First-principles data

| Crystal | System | Theory | Remark | Shortest O–Cu bond length [Å] | Maximum O–Cu bond length [Å] | Substrate–adsorbate bond distance d(O–Si) [Å] |
|---|---|---|---|---|---|---|
| bare Cu2O(111) | surface O atom (bonded to 3 Cu, and to Si of the adsorbate; level with the adsorbate-free surface's top heavy atom) beside reacted SiHCl3 (split into Cl2HSi (on Cu and O) and Cl (on Cu)), coverage 0.81 per nm² | r2SCAN+rVV10 | another termination may be more stable; the surface is metastable, as it has a lower form; includes a rearrangement of the slab; other products may be lower | 1.91 | 2.04 | 1.62 |